DFT results

Crystal & Symmetry & Case & Functional & Remark & Result \\
\hline
the gas-phase dissociative ionization e⁻ + CoF(iPr-amd) → Co(iPr-amd) + F⁺ + 2 e⁻ & - & iPr-amd: N,N'-diisopropylacetamidinato & ωB97M-V//ωB97X-D3(BJ) & not checked against measurements & thermochemical threshold energy at 0 K 23.06 eV \\
TiN(111), with a full layer of NH in the places of the next N & - & C atom (in C4H12NSi; bonded to 3 H and C; one of 2 alike) of the adsorbed product of the step N-H* + SiH2(NEt2)2 → N-SiH2(NEt2)* + HNEt2, coverage 1.08 per nm² & r2SCAN ΔSCF on r2SCAN+rVV10 geometries & not checked against measurements; an idealized termination; the product may have lower forms; the hole is probably overscreened in this small cell; a charge-transfer final state, so the main line may lie higher & core-level C 1s binding-energy shift (relative to C bonded to 3 H and C in gaseous SiH2(NEt2)2, after adding the adsorbate-free surface's work function) -1.33 eV; final-state (screening) part of the C 1s shift (relative to C bonded to 3 H and C in gaseous SiH2(NEt2)2, after adding the adsorbate-free surface's work function) -1.03 eV \\
unmodified molybdenum (110) & - & ordered monolayer of the phosphonic acid C7H9O3P (R-PO(OH)2 → RPO3H* + ½ H2, R = benzyl), surface density 4.77 molecules per nm², 2 in each cell & rev-vdW-DF2 & not checked against measurements & reaction energy per molecule (from the uncoated surface and the gas, negative if favourable) -2.99 eV; reaction energy per area (from the uncoated surface and the gas, negative if favourable) -14.3 eV/nm²; work function of the uncoated surface 4.83 eV \\
InP & #216 & ordered alloy with magnesium at a site fraction x = 1/8 on the indium sublattice, F-43m In$_{7}$MgP$_{8}$ cell, zero net charge, (111)[11-2] shear deformation with all other strains free to relax & RPBE & not checked against measurements; earlier instabilities weren't tested & ideal shear strength (first peak of the true stress) 3.73 GPa; engineering shear strain at the peak stress 36.8 %; change in the ideal shear strength from the pure host's -15.5 % \\
amorphous SiO2 with 4.1 OH per nm² & - & etch step (*O)3Si(OH) + HF(g) + H2O(g) → (*O)2SiF(OH) + *OH + H2O(g) (HF breaking the Si-O back bond, with H2O as the proton's relay), at a site where one Si atom starts bonded to O at 1.60, O at 1.63, O at 1.64, O at 1.64 Å, 1.45 nm² cell & transition-state theory on r2SCAN+rVV10 & this method missed its lab check on barriers; a higher saddle may lie on the way; one patch of a glass that a learned potential made; one site of one small amorphous model; the products lie above the transition state; the surface is metastable, as it has a lower form & log10 of the rate constant of crossing the barrier in s⁻¹ (from the adsorbed state, 25 °C) -5.1; log10 of the rate constant of crossing the barrier in s⁻¹ (from the adsorbed state, 250 °C) 2.5; log10 of the rate constant of crossing the barrier in s⁻¹ (from the adsorbed state, 600 °C) 6.5 \\
otherwise H-terminated Si(110) & - & band of the Ge-Cl stretch of Cl bonded to Ge (one mode per cell) at the reacting site before the step Cl* + H* → HCl(g) (at two top atoms that face each other across a trough (Ge-Cl and Ge-H)), cell covering 1.3 square nanometres & r2SCAN+rVV10 & not checked against measurements & infrared intensity (per cell, field normal to the surface) 11 km/mol \\
SiH3CH3 adsorbed on Si-terminated Mo3Si(110) precovered with 5.9 I per nm² & - & 1.35 nm² cell & r2SCAN+rVV10//rev-vdW-DF2 & a rough estimate, and no saddle; the path's top lies elsewhere & energy to press the molecule through the layer, relative to the gas 1.19 eV \\
C & Fd-3m & interstitial Ag & DD-RSH-CAM & a lower state may be missing; not converged with the cell's size; this method missed its lab check on levels & zero phonon line (hole capture at charge -1) 3.05 eV; relaxation energy (hole capture at charge -1) 0.19 eV; mean phonon energy (hole capture at charge -1) 78 meV; lower bound on the Huang Rhys factor (hole capture at charge -1) 2.4; classical barrier to nonradiative capture (hole capture at charge -1) 10.99 eV; emission peak if radiative (hole capture at charge -1) 2.86 eV \\
B–O bond cleavage in B(OH)$_{2}$-OSi(OH)$_{3}$ (a borosilicate glass cluster model) by HF$_{2}$⁻ in aqueous solution & - & 1 M etchant, 6 more waters treated explicitly, associative channel & r2SCAN-D4/SMD//B3LYP-D4 & this method missed its lab check & Gibbs energy barrier at 25 °C (largest rise from the reactants or any minimum reached first) 27.2 kJ/mol; log10 of the Eyring rate per bond in s⁻¹ (25 °C, 1 mol/L of etchant) 8.0 \\
elementary step Mo(NH$_{2}$)(PF$_{3}$)$_{4}$* → Mo(NH)(PF$_{3}$)$_{4}$* + H* on β-Mo$_{2}$N(001) (Mo/N termination) & - & - & harmonic transition-state theory on rev-vdW-DF2 & this method missed its lab check on barriers; a bond is so stretched that an adsorbate may be little more than its pieces & log10 of the backward rate constant in s⁻¹ (300 °C, per site at unit coverages) 2.5 \\
uncovered Al(111) surface & - & reaction SiH2Cl2 → SiH2Cl* + Cl* (dissociative adsorption), cell cross-section 1.10 nm² parallel to the surface & transition-state theory on r2SCAN+rVV10 & this method missed its lab check on barriers; a higher saddle may lie on the way; a lower path may exist & log10 of the rate constant of crossing the barrier in s⁻¹ (from the adsorbed state, 300 °C) 3.6; log10 of the rate constant of crossing the barrier in s⁻¹ (from the adsorbed state, 400 °C) 5.0 \\
CH$_{2}$CHCHCH$_{2}$ surface species on a Ni$_{2}$Al$_{3}$(10-11) slab with aluminum termination & - & - & rev-vdW-DF2 & this method missed its lab check & adsorption energy (negative if bound) -2.57 eV; formation energy (against CH4(g) and H2(g)) 2.20 eV \\
Hf(CH$_{3}$NCH$_{2}$)* → Hf* + CH$_{3}$NCH$_{2}$* (HfSi(210), b < c < a, Si-terminated) & - & - & r2SCAN+rVV10//rev-vdW-DF2 & this method puts whole depositions too far uphill & reaction energy (each species adsorbed separately) 1.30 eV \\
Ta(110) (clean) & - & band of the bend of CH bonded to two C and Ru (the 6th highest in wavenumber of 6 such; 3 modes per cell) at the reacting site after the step RuCp2 → Ru(C5H5)* + C5H5*, cell covering 1.2 square nanometres & rev-vdW-DF2 & such values missed their lab check in r2SCAN+rVV10; the product may have lower forms & harmonic wavenumber (intensity-weighted mean) 754 cm-1 \\
interstitial oxygen close to the interface of amorphous Al$_{2}$O$_{3}$ with the (001) face of In$_{2}$O$_{3}$ in the bixbyite structure & - & a-Al$_{2}$O$_{3}$ side, 5.0 Å from interface 1, nearest neighbors 2 Al and 1 O (q = 0), 3 Al (q = -2) & hybrid DFT (HSE06) & one site in one model; a metastable level; its depth differs with its charge; this method missed its lab check & transition level above valence band of amorphous Al2O3 (-1/-2) 1.63 eV; transition level below conduction band of amorphous Al2O3 (-1/-2) 3.81 eV \\
wurtzite AlN & #186 & nearest-neighbor V$_\text{N}$–Hf$_\text{Al}$ pair, charge +1, spin 1/2, about Cs symmetry, nucleus: Al with 3 N at 1.86 to 1.89 Å, 2.98 Å from the atom with the most spin & r2SCAN on HSE06 geometries & the isotropic part lacks core polarization & isotropic ²⁷Al hyperfine coupling a -35.1 MHz; axial ²⁷Al hyperfine coupling b (A∥ = a + 2b) -2.33 MHz \\
tetragonal BaTiO3 & P4mm & Li on Ti's site & DFT (r2SCAN) & the perfect host is probably unstable at 0 K & unpaired electrons (charge 0) 1; unpaired electrons (charge -1) 0.0; unpaired electrons (charge -3) 0.0 \\
amorphous Ga-Zn oxide (Ga:Zn = 1:1) & - & Ga atom (bonded to 4 O; 3.82 Å from the defect) at an O vacancy (charge 0; the missing O was bonded to 2 Ga and 1 Zn; nearest metals Ga at 1.2 Å, Ga at 1.6 Å, Zn at 2.1 Å, Zn at 2.8 Å and Ga at 3.2 Å) & DFT (r2SCAN) & such values missed their lab check; a learned potential made the glass; the sign means little, as η is near 1 & quadrupole coupling C_Q of ⁷¹Ga 19.9 MHz; field-gradient asymmetry η 0.92 \\
IrH(PF3)3 adsorbed on Ir(111) precovered with 5.0 P per nm² & - & 1.61 nm² cell & rev-vdW-DF2 & - & shortest bond from adsorbate Ir to surface P 2.29 Å; longest Ir-P bond length within the adsorbate 2.25 Å; longest F-P bond length within the adsorbate 1.58 Å; Ir-H bond length within the adsorbate 1.64 Å \\
OsAl & #221 & Hf impurity, chemical potentials bounded by the elemental phases or spontaneous vacancy formation, competing compounds not considered & optB86b-vdW on r2SCAN geometries & the same calculation in r2SCAN missed its lab check; this route is in doubt & equilibrium activation energy of diffusion by Os vacancies, from its most stable site (Os-rich) 5.37 eV; equilibrium activation energy of diffusion by Os vacancies, from its most stable site (Al-rich) 3.39 eV \\
amorphous Ga-Zn-O with Ga:Zn = 1:2 & - & Zn atom (bonded to 4 O; 2.08 Å from the defect) at an O vacancy with one H 3.8 Å away (charge -1; as H on metal; the missing O was bonded to 2 Ga and 1 Zn; the metals nearest to the vacant site are Zn at 1.7 Å, Ga at 1.8 Å, Zn at 2.1 Å, Zn at 2.4 Å and Zn at 2.8 Å) & LAK on r2SCAN geometries & such values missed their lab check; a learned potential made the glass; metals trap two of the electrons, and in HSE06 such forms are almost never as stable as charge +1 & quadrupole coupling C_Q of ⁶⁷Zn 11.6 MHz \\
ordered Hf$_{0.5}$Zr$_{0.5}$O$_{2}$ & #7 & nearest-neighbor Y$_\text{Zr}$–C$_\text{O}$ pair, polar orthorhombic phase, Hf and Zr in alternate (001) planes, charge 0, spin 1/2, on the O site with 2 Hf and 1 Zr at a mean 2.11 Å, about C1 symmetry, nucleus: Hf with 6 O at 2.09 to 2.38 Å and 1 C at 2.21 Å, 2.21 Å from the atom with the most spin & r2SCAN on HSE06 geometries & this charge is never the stable one & net spin on the atom (in its Voronoi cell) 0.063 electrons \\
amorphous In-Ga-Zn oxide (In:Ga:Zn = 2:1:2) & - & O atom (bonded to 3 In; 3.33 Å from the defect) at an O vacancy (charge 0; the missing O was bonded to 2 In and 2 Ga; nearest metals In at 1.9 Å, Ga at 2.1 Å, Ga at 2.2 Å, In at 2.4 Å and Zn at 2.9 Å) & HSE06 on r2SCAN geometries & such values missed their lab check; a learned potential made the glass; it may ionize in a larger cell & quadrupole coupling C_Q of ¹⁷O 5.36 MHz \\
amorphous In-Zn-O with In:Zn = 1:3 & - & Zn atom (bonded to 4 O; 3.82 Å from the defect) at interstitial H (charge -1; as a hydroxyl; nearest metals Zn at 2.3 Å, Zn at 2.5 Å, Zn at 2.7 Å, In at 2.7 Å and In at 2.7 Å) & DFT (r2SCAN) & not checked against measurements; a learned potential made the glass; it may ionize in a larger cell; metals trap two of the electrons, and in HSE06 such forms are almost never as stable as charge +1; without the cell's charged background, about 0.2 eV higher per unit of positive charge; with the core hole its sign may differ & initial-state Zn 1s binding-energy shift (relative to its element's mean in the defect-free film) -0.01 eV; initial-state Zn 1s binding-energy shift (relative to the same atom without the defect) -0.14 eV \\
initially bare cubic TaN(100), then modified (N replaced by 3 F: 1.3 per nm²) & - & recoil ejection of F from the surface, PKA: outermost F with 1 F–Ta bond to the surface, E$_{PKA}$ = 6.3 eV, direction: outward normal, cell: 0.77 nm², temperature: 0 K, one trajectory & r2SCAN molecular dynamics & the fragment may still share charge with the slab where its flight was stopped & magnetic moment within the F's atomic spheres (at 7.01 fs) 0.00 μB; magnetic moment within the F's atomic spheres (at 15.27 fs) 0.00 μB; magnetic moment within the F's atomic spheres (at 23.46 fs) 0.00 μB; magnetic moment within the F's atomic spheres (at 34.96 fs) 0.28 μB; magnetic moment within the F's atomic spheres (at 47.8 fs) 0.37 μB \\
second transition state in the aqueous cleavage of the Zr-N bond of ZrF3-NH2 (a cluster model of the oxidised surface of a nitride of Zr) by HF2⁻ & - & 3 further explicit waters, etchant at 1 mol/L, a path on which the metal first binds the new group; at this point: Zr-F forms & B3LYP-D4/C-PCM & - & Zr-N distance (bond to the leaving group) 2.371 Å; magnitude of the imaginary frequency 113 cm-1; Zr-F distance (forming bond) 2.951 Å; angle between the forming bond and the bond to the leaving group 64 degrees \\
amorphous InGaZnO$_{4}$ surface carrying 6.9 × 10¹⁴ OH/cm² & - & band of the O-H stretch of weakly hydrogen-bonded OH bonded to two Zn (one mode per cell) at the reacting site after the step O-H* + O-AlCl2* → (O)2AlCl* + HCl (earlier: AlCl3 monomer binds at O-H and loses Cl as HCl), cell covering 1.2 square nanometres & DFT-PBEsol & not checked against measurements; one small patch, and a learned potential made the glass; other bonds also changed, which the equation doesn't show; the product may have lower forms & infrared intensity (per cell, field normal to the surface) 99 km/mol \\
beta-Si3N4 & P63/m & Al on Si's site next to Ti on Si's site, charge 0, spin 1/2, about C1 symmetry, nucleus: N with 2 Si at 1.77 Å and 1 Al at 1.90 Å, with the most spin & r2SCAN on HSE06 geometries & - & quadrupole coupling eQVzz/h of ¹⁴N 3.16 MHz; net spin on the atom (in its Voronoi cell) 0.596 electrons \\
alpha-Al2O3 & R-3c & Cl on O's site next to interstitial O, charge 0, spin 1/2, about C1 symmetry, nucleus: Al with 4 O at 1.77 to 1.85 Å and 1 Cl at 2.28 Å, 2.93 Å from the atom with the most spin & PBEsol on HSE06 geometries & this charge is never the stable one & quadrupole coupling eQVzz/h of ²⁷Al 14.2 MHz; net spin on the atom (in its Voronoi cell) -0.002 electrons \\
ZrF$_{4}$ adsorbed on Al-terminated D023-ZrAl$_{3}$(110) & - & - & detailed balance with unit sticking on r2SCAN+rVV10//rev-vdW-DF2 & the same calculation in rev-vdW-DF2 missed its lab check on binding energies & log10 of the desorption rate constant in s⁻¹ (200 °C) -9.0; log10 of the desorption rate constant in s⁻¹ (300 °C) -4.4; log10 of the desorption rate constant in s⁻¹ (400 °C) -1.2 \\
bare Co(0001) & - & Si atom (in SiH; bonded to H, and to 3 Co of the surface) of the adsorbed product of the step SiH3* → SiH2* + H* (earlier: SiH4 dissociates at its bond to H), coverage 1.19 per nm² & RPBE ΔSCF on r2SCAN+rVV10 geometries & its lab check passed, but had no case like this; the product may have lower forms & core-level Si 2p3/2 binding energy (from the Fermi level, calibrated to one measured line) 99.36 eV \\
polar orthorhombic (Pca21) ZrO2 with Y on 3.12% of the cation sites, Gd on 3.12% of the cation sites and compensating vacancies on 1.56% of the O sites & - & stress-free, one quasi-random Zr30YGdO63 cell, uniform polarization reversal with the polar and spacer layers swapping roles & DFT (LDA) & not checked against measurements & switching barrier 28.9 meV per formula unit; energy of the reversed state relative to the start, with the dopants left in place 17.3 meV per formula unit; spontaneous polarization (half the charge switched along c) 49.6 μC/cm² \\